* ScAlN2 in P3m1, (11-20) surface, 10.0 Å film: DFT-PBEsol electron affinity 2.1 eV
* Bi5SbTe3Se6, sheet: hybrid DFT (HSE06) (remark: doubtful) electron affinity 4.7 eV
* InScO3 in R3c, No. 161, (11-20)-oriented surface, 8.0 Å thick layer: DFT (LDA) electron affinity 4.5 eV
* α-cristobalite SiO2, (001)-oriented surface, 5.3 Å thick layer: DFT-PBE electron affinity 4.7 eV [experimental value: SiO2 (amorphous): electron affinity 0.9 eV (298 K)]